Computed values

Calculations on an O vacancy with added 2 F near the interface of amorphous Al2O3 on amorphous InGaZnO4 (5.1 Å into the amorphous Al2O3 from interface 1) with r2SCAN (remark: one site in one model; a nearby site is lower; a lower state of another sort isn't counted; a lower structure may be missing; not checked against measurements) yield an interstitial-F binding energy (positive if bound) relative to 2 separate F_i 4.2 Å into amorphous Al2O3, Fermi energy at the a-InGaZnO4 VBM of 2.61 eV, an Eb (positive = bound) vs. 2 isolated interstitial F atoms 4.2 Å into a-Al2O3, EF at midgap of a-InGaZnO4 of 2.61 eV and an interstitial-F binding energy (positive if bound) relative to 2 separate F_i 4.2 Å into amorphous Al2O3, Fermi energy at the a-InGaZnO4 CBM of 2.61 eV.